Simulation summary

* α-In2Se3-type monolayer of Ga2Se3 at the transition state of uniform reversal with its dipole opposite to the polar form's, the polar form is taken with its fourfold metal below and sixfold above, in an applied vertical field D/ε0, positive upward, atoms held fixed: LDA (remark: not checked against measurements) energy relative to its polar form at -2 V/nm 111.05 meV per 5-atom cell, energy relative to its polar form at -1 V/nm 101.95 meV per 5-atom cell, energy relative to its polar form at -0.4 V/nm 96.47 meV per 5-atom cell, energy relative to its polar form at 0 V/nm 92.82 meV per 5-atom cell, energy relative to its polar form at 0.4 V/nm 89.16 meV per 5-atom cell, energy relative to its polar form at 1 V/nm 83.66 meV per 5-atom cell